Computed values

When RhIr(BO3)2 (R-3) is calculated with r²SCAN shifted to the HSE06 gap, the long-wavelength limit of the optical refractive index n∞ is 2.41, the high-frequency dielectric constant is 5.79, the RI at 589 nm is 2.58, the birefringence Δn at long wavelengths is 0.086, the birefringence (λ = 589 nm) is 0.093 and the Abbe coefficient is 8.4. When Hf3Pt3Sb4 (I-43d) is calculated with r²SCAN shifted to the HSE06 gap, the long-wavelength limit of the optical refractive index n∞ is 4.76, the high-frequency dielectric constant is 22.6, the RI at 589 nm is 6.57, the direct absorption onset at α = 1 μm⁻¹ is 1.50 eV, the calculated excess of the optical onset over the energy gap is 0.33 eV and the direct absorption onset at α = 10 μm⁻¹ is 1.58 eV.